According to HSE06 ΔSCF on r2SCAN+rVV10 geometries, an Al atom (in C2H6Al; bonded to 2 C, and to 2 O of the surface) of the adsorbed product of the step AlMe3 → AlMe2* + Me* on bare (10-10) facet of hexagonal wurtzite ZnO (coverage 0.75 × 10¹⁴ cm⁻²) (remark: its lab check passed, but had no case like this; its calibration, in a metal, may not carry over; the product may have lower forms) has a BE(Al 2p3/2) relative to E_vac of the surface prior to adsorption (single-line experimental calibration) of 78.53 eV.
At the rev-vdW-DF2 level, CH3 adsorbed on CO-precovered Mo(321) with 9.0 CO per nm² (simulation cell of 1.11 nm² in the surface plane) (remark: the layer has a lower arrangement that the search missed; the search may have missed a lower arrangement of the layer) shows a q_Bader(ads) of -0.40 e, a work-function difference between the surface with and without the adsorbate of -0.22 eV and a maximum harmonic vibrational wavenumber of the adsorbate of 2902 1/cm.
At the HISS level, the In_Ge-Al_Ge complex in Ge (germanium) (spin magnetic moments of 1 and 0 μB in charge states -1 and -2, respectively) (remark: the pair isn't bound at some charges) shows a configuration-coordinate difference ΔQ between the q = -1 and q = -2 equilibrium geometries of 2.32 amu^½ Å and a largest atomic displacement between the -1 and -2 charge states of 0.12 Å.
At the r²SCAN level, an O atom (bonded to 1 In, 1 Ga and 2 Zn; 3.51 Å from the defect) at interstitial H (charge -1; as a hydroxyl; nearest metals Ga at 2.4 Å, Ga at 2.5 Å, In at 2.6 Å, In at 2.7 Å and Zn at 3.2 Å) in amorphous In-Ga-Zn-O (In:Ga:Zn = 3:1:2) (remark: not checked against measurements; a learned potential made the glass; it may ionize in a larger cell; metals trap two of the electrons, and in HSE06 such forms are almost never as stable as charge +1; without the cell's charged background, about 0.2 eV higher per unit of positive charge; with the core hole its sign may differ) shows an O 1s XPS binding energy shift (initial-state approximation) referenced to the mean of all O sites in the defect-free film of 0.03 eV and an initial-state ΔBE(O 1s) vs. the same atom without the defect of 0.04 eV.
According to r2SCAN+rVV10, a lone Sn adatom on TiN(111) with O filling all the sites that the next N layer would occupy (remark: this method missed its lab check on barriers; an idealized termination) has an E_d (hopping, easiest direction) of 0.335 eV.
According to PBEsol on HSE06 geometries, W on Ge's site in rutile GeO2 (space group P42/mnm) (charge +1, spin 1/2, about D2h symmetry, nucleus: Ge with 6 O at 1.85 to 1.92 Å, 2.95 Å from the atom with the most spin, mean of 2 alike) (remark: the isotropic part lacks core polarization) has an isotropic ⁷³Ge hyperfine constant of -91.8 MHz and a uniaxial part (A∥ − A_iso)/2 of the Ge-73 hyperfine tensor of -0.98 MHz.
At the LAK on r2SCAN geometries level, InAlP2 (P-4m2) with Cd on 6.25% of the In sites (6.8×10²⁰ cm⁻³) (ordered alloy, periodic array of neutral dopants, at the undoped r2SCAN lattice, no spin-orbit coupling) (remark: not checked against measurements) shows a ΔE_V on doping (host-core aligned) of 0.097 eV, an unfolded spectral weight of the valence band maximum of 93 %, a Cd character at the top of the valence band of 3.5 %, a shift of the conduction band minimum on doping, referenced to the host atomic cores of 0.060 eV, a Bloch spectral weight of the CB edge of 99 % and an atom-projected weight of Cd at the conduction band edge E_C of 1.4 %.
At the r²SCAN level, an In atom (bonded to 6 O; 3.79 Å from the defect) at two interstitial H from a split H2 (charge 0; as one H on metal and a hydroxyl; the metals nearest to either H are In at 1.9 Å, In at 2.0 Å, In at 2.5 Å, In at 2.6 Å and In at 2.7 Å) in amorphous In-Ga-Zn-O (In:Ga:Zn = 10:1:1) (remark: not checked against measurements; a learned potential made the glass; with the core hole its sign may differ) shows an In 1s XPS binding energy shift (initial-state approximation) referenced to the mean of all In sites in the defect-free film of -0.43 eV and an initial-state ΔBE(In 1s) vs. the same atom without the defect of 0.15 eV.
According to G0W0@ωB97X-D3(BJ)//ωB97X-D3(BJ), gaseous Te(vinyl)Cl (name: chloro(vinyl)tellurium) (remark: not checked against measurements) has a binding energy of the occupied level numbered 2 from the HOMO, degenerate sets counted once of 11.0 eV, a binding energy of the occupied level numbered 3 from the HOMO, degenerate sets counted once of 11.1 eV, a binding energy of the occupied level numbered 4 from the HOMO, degenerate sets counted once of 12.3 eV, a binding energy of the occupied level numbered 5 from the HOMO, degenerate sets counted once of 12.4 eV, a binding energy of the occupied level numbered 6 from the HOMO, degenerate sets counted once of 13.0 eV and a binding energy of the occupied level numbered 7 from the HOMO, degenerate sets counted once of 14.9 eV.
At the RPBE level, W diffusion along the coincidence interface of Ru(0001) with Si-terminated 3C-SiC(111) (matched at 4:3 surface cells, rotated by 30°, SiC strained by 1.4% and 1.4%) (remark: the same calculation in r2SCAN missed its lab check; an idealized interface) shows an energy of substitutional W relative to the lowest-energy W configuration there of 0.00 eV and a relative energy of the substitutional W–vacancy pair on Ru sites, referenced to the most stable W state there of 1.94 eV.
At the r²SCAN level, Mn at the (11-24)[1-100] symmetric tilt grain boundary in hcp Ru (substituting for Ru, 1.55 solute atoms per nm²) shows a closest Mn-Ru approach of 2.73 Å, a Bader charge of the Mn solute of 0.75 e, a Δδ_n (normal expansion, relative to clean GB) of 0.02 Å and a Mn impurity moment of 3.70 μ_B.
According to PBE0-D3(BJ)/SMD//B3LYP-D4 with no outer waters, the aqueous conversion of [Ce(C6H5O7)(H2O)5]⁺ (dodecahedral, singlet, ligand bound by 1 alcohol O and 2 carboxyl O, protonated at carboxyl O) to [Ce(C6H6O7)(OH)(H2O)3]⁺ (pentagonal bipyramidal, singlet, ligand bound by 1 alcohol O and 2 carboxyl O, protonated at carboxyl O ×2) (balanced by liquid water; ligand, in any protonation state: citrate) (remark: not checked against measurements) has a ΔG°(25 °C) of 10.6 kJ/mol.